Calculated properties

Within rev-vdW-DF2, the reaction Co(acac)2* → Co(CH3C(O)CHC(CH2)O)(acac)* + H* on Co/Si-terminated CoSi(100) (acac: acetylacetonate) (remark: this method puts whole depositions too far uphill) is found to have a reaction energy (each species adsorbed separately) of 0.27 eV.

the reaction SiCl2* → SiCl* + Cl* on Si-terminated C49-TiSi2(021) (axes a < c < b) was studied in r²SCAN+rVV10//rev-vdW-DF2 (remark: not checked against measurements), where its reaction energy (each species adsorbed separately) equals -0.73 eV.

Within rev-vdW-DF2, the elementary step CH3Br* → CH3* + Br* on Si-terminated MoSi2(10-11) (hexagonal phase) (remark: not checked against measurements; the surface itself rearranges) is found to have a reaction energy (each species adsorbed separately) of -1.81 eV.

CHC* dissociation to C2* + H* at the (110) surface of molybdenum was studied in optB88-vdW//rev-vdW-DF2 (remark: not checked against measurements), where its reaction energy (each species adsorbed separately) equals -0.14 eV.

Within RPBE//rev-vdW-DF2, the reaction Ti(CH3)Cl2* → TiCl2* + CH3* on Al-terminated Al3Ti(110) (remark: this method puts whole depositions too far uphill) is found to have a reaction energy (each species adsorbed separately) of 0.08 eV.

the reaction Ru(CH2CHCHCH2)(PhEt)* → Ru(CH2CHCHCH)(PhEt)* + H* on Ru(10-11) (PhEt: ethylbenzene) was studied in RPBE//rev-vdW-DF2 (remark: this method puts whole depositions too far uphill), where its reaction energy (each species adsorbed separately) equals -0.01 eV.

cyclo[CH2CH2CH2CH2CH2]* → cyclo[CH2CH2CH2CH2CH]* + H* on Rh(211) was studied in RPBE//rev-vdW-DF2 (remark: not checked against measurements), where its reaction energy (each species adsorbed separately) equals -0.09 eV.

The reaction N-H* + HfCl4 → N-HfCl3* + HCl (first ligand exchange) on amorphous Si3N4 with 4.3 NH2 and 4.3 NH per nm² (1.16 nm² cell) was studied in RPBE//r²SCAN+rVV10 (remark: not checked against measurements; its edge-sharing tetrahedra may be unusually reactive; one patch of a glass that a learned potential made), where its reaction energy (from the separated reactants to the separated products) equals 0.61 eV, its reaction energy (from the separated reactants to the adsorbed products, before desorption) equals 0.63 eV and its desorption energy of the gaseous product equals -0.01 eV.

Within r²SCAN+rVV10//rev-vdW-DF2, the reaction HCO* → CH* + O* on Ru/Si-terminated CsCl-type RuSi(110) (remark: not checked against measurements) is found to have a reaction energy (each species adsorbed separately) of -0.56 eV.

Within rev-vdW-DF2, SiHCl3(ads) → SiHCl2(ads) + Cl(ads) on Si-terminated RhSi(011) (MnP type, axes b < a < c) (remark: not checked against measurements) is found to have a reaction energy (each species adsorbed separately) of -1.49 eV.

Within HSE06-D3(BJ)//r²SCAN+rVV10, the reaction Ru(tmm)(CO)3 → Ru(tmm)(CO)2* + CO (Ru(tmm)(CO)3 = tricarbonyl(trimethylenemethane)ruthenium) at a full inhibitor layer of 2,2,6,6-tetramethyl-3,5-heptanedione (enol) (bound by Hthd + OH* → C11H19O2* + H2O; 1.4 per nm²) on amorphous SiO2 with 4.1×10¹⁴ OH/cm² (1.45 nm² cell) (remark: not checked against measurements; one patch of a glass that a learned potential made; the reference layer relaxed to a lower form; the separated products may be too high; the slab has a lower form) is found to have a reaction energy (from the separated reactants to the separated products) of 1.48 eV.

Within rev-vdW-DF2, the reaction Ta(NH2)Cl* → Ta(HCl)(NH)* on N-terminated ε-TaN(10-11) (remark: this method puts whole depositions too far uphill) is found to have a reaction energy (each species adsorbed separately) of 2.42 eV.

The reaction [CH3O3S]* + Hf(NMe2)4 → NMe2* + [CH3O3S]Hf(NMe2)3* (Hf(NMe2)4 = tetrakis(dimethylamido)hafnium) at a full inhibitor layer of methanesulfonic acid (bound by MeSO3H + OH* → CH3SO3* + H2O; 4.2 per nm²) on amorphous HfO2 with 6.7×10¹⁴ OH/cm² (1.19 nm² cell) was studied in HSE06-D3(BJ)//r²SCAN+rVV10 (remark: not checked against measurements; in the adsorbed product the ligand only bridges to the surface; one patch of a glass that a learned potential made), where its reaction energy (from the separated reactants to the adsorbed products) equals 0.66 eV.

The ligand transfer F* + BCl3 → Cl* + BFCl2, which hands Cl to a top Al atom (originally bonded to 3 O and 3 F) on surface-fluorinated α-Al2O3(0001), 15.3 F nm⁻² (1.37 nm² cell) was studied in rev-vdW-DF2//r²SCAN+rVV10 (remark: not checked against measurements; a surface atom is also pulled from its site; the product has a lower form), where its reaction energy (from the separated reactants to the separated products) equals 1.95 eV and its desorption energy of the gaseous product equals 0.35 eV.

Within optB88-vdW//rev-vdW-DF2, the reaction Al(CH3CH(CH2)CH3)2* + RuCl2(CO)3* → Al(CH3CH(CH2)CH3)2Cl* + RuCl(CO)3* on Al-terminated RuAl(100) (remark: this method puts whole depositions too far uphill) is found to have a reaction energy (each species adsorbed separately) of -1.11 eV.

the splitting of surface-bound WCl into adsorbed tungsten and chlorine atoms on Si-terminated tetragonal WSi2(112) was studied in optB88-vdW//rev-vdW-DF2 (remark: this method puts whole depositions too far uphill), where its reaction energy (each species adsorbed separately) equals 0.95 eV.

Within optB88-vdW//rev-vdW-DF2, the reaction AlHCl* → AlCl* + H* on Co(0001) (remark: this method puts whole depositions too far uphill) is found to have a reaction energy (each species adsorbed separately) of -0.76 eV.

Within r²SCAN+rVV10//rev-vdW-DF2, NH2NH* dissociation to NH2N* + H* at the (111) surface of nickel (remark: not checked against measurements) is found to have a reaction energy (each species adsorbed separately) of 0.06 eV.

CH3NH2* → CH3* + NH2* on Co/Si-terminated CoSi2(110) was studied in RPBE//rev-vdW-DF2 (remark: not checked against measurements), where its reaction energy (each species adsorbed separately) equals -0.53 eV.

Within rev-vdW-DF2//r²SCAN+rVV10, the reaction H* + H* → H2(g) (recombinative desorption) at the two atoms of the upper terrace's last dimer (Si-H and Ge-H) on otherwise clean Si(001)-2×1 with rebonded SB steps (4.73 nm² cell) (remark: not checked against measurements; other bonds change too; the steps were kept buckled, though a level form with spins is lower in some methods) is found to have a reaction energy (to the separated products) of 1.25 eV.

Within rev-vdW-DF2, the reaction SiF4* → SiF3* + F* on Si-terminated Mo3Si(110) (remark: not checked against measurements) is found to have a reaction energy (each species adsorbed separately) of -0.43 eV.

Within optB88-vdW//r²SCAN+rVV10, the reaction C4H12NSi* + H2 → C4H13NSi + H* at a full inhibitor layer of bis(dimethylamino)dimethylsilane (bound by SiMe2(NMe2)2 → SiC4H12N* + C2H6N*; 1.1 per nm²) on pristine (100) surface of TiN (1.78 nm² cell) (remark: r2SCAN+rVV10 missed its lab check on layers' densities and losses; other bonds change too) is found to have a reaction energy (from the separated reactants to the separated products) of 2.05 eV.

Within HSE06-D3(BJ)//r²SCAN+rVV10 with a CCSD(T) cluster correction, the etch step (*Si)GeH2(OH) → *Si(OH) + GeH2(g) (GeH2 leaving) on Si(111), with one H on each top Si atom (1.15 nm² cell) (remark: r2SCAN+rVV10 missed its lab check on desorption) is found to have a reaction energy (to the separated products) of 1.59 eV.

Within optB88-vdW//rev-vdW-DF2, SiH2Cl2* dissociation to SiHCl2* + H* at the (111) surface of copper (remark: not checked against measurements) is found to have a reaction energy (each species adsorbed separately) of -0.41 eV.

Within rev-vdW-DF2 on r²SCAN+rVV10 geometries, the reaction Si-O + NH3 → Si-NH2 + H-O of one molecule with one Si-O bond in borophosphosilicate glass (BPSG) with 3 B and 2 P atoms per 14 Si atoms (Si28B6P4O75 cell) (mean over 3 typical bonds) (remark: the same calculation in r2SCAN+rVV10 missed its lab check on reaction energies; the glass is a bond-switching model) is found to have a reaction energy (from the free gas and the empty glass, negative if favourable) of 0.77 eV.

the fragmentation of surface-bound Mo(NH)F6 into surface-bound MoF6 and NH on the (001) face of beta-Mo2N terminated by molybdenum and nitrogen was studied in optB88-vdW//rev-vdW-DF2 (remark: this method puts whole depositions too far uphill), where its reaction energy (each species adsorbed separately) equals -1.04 eV.

Within PBE0-D3(BJ) on r²SCAN+rVV10 geometries, the reaction Si-H + HF → Si-F + H2 of one molecule with one Si-H bond in hydrogenated a-Si containing 10 atomic percent hydrogen (represented by H12Si108) (mean over 3 typical bonds) (remark: the same calculation in r2SCAN+rVV10 missed its lab check on reaction energies; a learned potential made the glass; some cells of the glass have a lower form) is found to have a reaction energy (from the free gas and the empty glass, with the by-product removed to the gas, negative if favourable) of -0.78 eV.

Within rev-vdW-DF2, decomposition of surface-bound Nb(CH3) to Nb* and CH3* on Si-terminated NbSi2 (10-12) (remark: this method puts whole depositions too far uphill; the surface itself rearranges) is found to have a reaction energy (each species adsorbed separately) of -0.11 eV.

Within RPBE//r²SCAN+rVV10, the reaction H* + H* → H2(g) (recombinative desorption) with one atom from each of two neighbouring top atoms that aren't dimerised (GeH-H and SnH-H) on (2×1) phase of H-covered Ge(001) (2.56 nm² cell) (remark: not checked against measurements) is found to have a reaction energy (to the separated products) of -0.52 eV, a reaction energy (to the adsorbed products, before desorption) of -0.49 eV and a desorption energy of the gaseous product of -0.04 eV.

The reaction Ru(tmm)(CO)3 → Ru(tmm)(CO)2* + CO (Ru(tmm)(CO)3 = tricarbonyl(trimethylenemethane)ruthenium) at a full inhibitor layer of acetic acid (bound by AcOH + OH* → C2H3O2* + H2O; 4.1 per nm²), less one molecule per cell, on amorphous MoO3 with 4.1 OH/nm² (model of the native oxide on Mo) (1.46 nm² cell) was studied in rev-vdW-DF2//r²SCAN+rVV10 (remark: not checked against measurements; a structure isn't fully relaxed; one patch of a glass that a learned potential made; the reference layer relaxed to a lower form; the separated products may be too high), where its reaction energy (from the separated reactants to the separated products) equals 0.76 eV.

the surface reaction SiCl3F* → SiCl3* + F* on the Ni-terminated δ-Ni2Si(100) surface (axes b < a < c) was studied in r²SCAN+rVV10//rev-vdW-DF2 (remark: not checked against measurements), where its reaction energy (each species adsorbed separately) equals -0.18 eV.

Within RPBE//rev-vdW-DF2, the reaction Rh(cyclo[CCHCHCHCH])(CO)2* → Rh(CO)2* + cyclo[CCHCHCHCH]* on Al/Rh-terminated RhAl(110) (remark: this method puts whole depositions too far uphill) is found to have a reaction energy (each species adsorbed separately) of -0.09 eV.